DFT results

r2SCAN + SOC predicts that stannite-type CuZn2InS4 has a hole-band spin splitting of 0.00 meV, a coefficient α of the SOC-induced valence-band spin splitting of 0.07 eV Å and an energy separation of the spin-split conduction bands of 0.00 meV.
r2SCAN + SOC gives PbTcO4Br (C2/m) a hole-band spin splitting of 0.00 meV, a coefficient α of the SOC-induced valence-band spin splitting of 0.00 eV Å, an energy separation of the spin-split conduction bands of 0.00 meV and a spin-splitting coefficient α_CB of 0.00 eV Å.
r2SCAN + SOC predicts that RbKNaAs (P-3m1) has a hole-band spin splitting of 0.00 meV, a coefficient α of the SOC-induced valence-band spin splitting of 0.00 eV Å, an energy separation of the spin-split conduction bands of 0.00 meV and a spin-splitting coefficient α_CB of 0.00 eV Å.
r2SCAN + SOC gives C6H4Ag2AsNO6 (P2_1) a hole-band spin splitting of 6 meV and an energy separation of the spin-split conduction bands of 0.00 meV.